Calculated properties

Compound  Case  Method  Remark  Quadrupole coupling C_Q of ⁷¹Ga [MHz]
InGaZnO₄ in a low-density amorphous state at 5.24 g/cm³  Ga atom (bonded to 4 O; 2.75 Å from the defect) at interstitial H (charge -1; as H on metal; nearest metals Zn at 1.8 Å, In at 1.9 Å, Zn at 2.7 Å, Ga at 2.7 Å and In at 2.8 Å)  HSE06 on r2SCAN geometries  such values missed their lab check; a learned potential made the glass; usually not the lowest form at this charge; includes a lasting rearrangement of the glass  19.8